Simulation summary

[r2SCAN-L] Al10As5P3Sb2 [Pm, No. 6] (remark: doubtful: it includes the strain energy of another functional's geometry): ΔH_mix relative to Al5As4Sb (R-3m) and Al5P4Sb (R-3m) = 8.933 meV per atom